* asymmetric 61.9° grain boundary (1 -5 5)/(-7 -1 1) (Σ17) in CsCl-type ScAl: RPBE (remark: not checked against measurements; a lower structure may exist; may depend on the cell's size) grain boundary formation energy 0.52 J m-2
* bare W(110), H2 adsorbed on a full inhibitor layer of butylphosphonic acid (bound by BuPO3H2 → PC4H10O3* + ½ H2; 5.4 per nm²), 1.48 nm² cell: r²SCAN+rVV10 nearest-neighbour distance from the molecule's H to surface W 1.83 Å, largest relative increase in intramolecular H–H bond length on adsorption 18 %, net QTAIM (Bader) charge of the adsorbed species -0.13 e
* tungstenite (WS2) [P6_3/mmc], S-site H, μ_i = μ_i(pure element) for every species: r²SCAN+rVV10 with HSE06 band edges (remark: not checked against measurements) midgap formation energy 3.05 eV, stable charge state q at midgap E_F 0.00 e
* amorphous In-Ga-Zn-O (In:Ga:Zn = 2:2:1), Zn atom (bonded to 4 O; 3.46 Å from the defect) at interstitial H (charge -1; as H on metal; nearest metals Zn at 1.7 Å, Ga at 1.7 Å, Ga at 3.1 Å, Ga at 3.4 Å and Zn at 3.5 Å): HSE06 on r²SCAN geometries (remark: such values missed their lab check; a learned potential made the glass; usually not the lowest form at this charge) ⁶⁷Zn C_Q 32.1 MHz
* bare TiN(100), reaction MoO2Cl2 → MoO2Cl2* (between the inhibitors) at a full inhibitor layer of pivalic acid (bound by tBuCOOH → C5H9O2* + ½ H2; 3.9 per nm²), less one molecule per cell,, 1.78 nm² cell, gas at 10 Pa: transition-state theory on rev-vdW-DF2//r²SCAN+rVV10 (remark: not checked against measurements; from a constrained structure, not a true saddle; the adsorbed precursor is ionized, so this holds only at about one per cell; the top may be a constrained point on the way into the layer; with estimated vibrations) log₁₀ of the net reaction rate per surface site (s⁻¹) at 250 °C, side reactions ignored -2.2, log₁₀ of the net reaction rate per surface site (s⁻¹) at 400 °C, side reactions ignored -2.1, log₁₀ of the net reaction rate per surface site (s⁻¹) at 550 °C, side reactions ignored -2.0
* amorphous InZnO_x (In/Zn = 2/1), O atom (bonded to 3 In and 1 Zn; to 3 In without the defect; 3.58 Å from the defect) at an O vacancy (charge +2; the missing O was bonded to 3 In; nearest metals In at 2.2 Å, In at 2.2 Å, In at 2.8 Å, In at 3.3 Å and In at 3.6 Å): r2SCAN (remark: such values missed their lab check; a learned potential made the glass; includes a lasting rearrangement of the glass) ¹⁷O NMR quadrupolar coupling parameter C_Q -2.64 MHz, electric field gradient asymmetry parameter 0.34
* YZnGa [P6_3/mmc], r2SCAN lattice parameters and atomic positions: PBEsol ρ₀λ product along a (constant mean free path approximation) 16.8 ×10⁻¹⁶ Ω m², ρ₀λ product along c (constant mean free path approximation) 27.6 ×10⁻¹⁶ Ω m², product of bulk resistivity and electron mean free path ρ_0λ (constant λ, conductivity averaged over directions) 19.3 ×10⁻¹⁶ Ω m²
* tetragonal SrTiO3, Ti vacancy defect adjacent to H at an interstitial site, charge -3, atom: Sr with 12 O at 2.55 to 3.01 Å, 3.2 Å from the defect: r2SCAN ground-state Bader charge of Sr 1.62 e, Bader charge difference Δq of Sr (defective minus pristine crystal) -0.01 e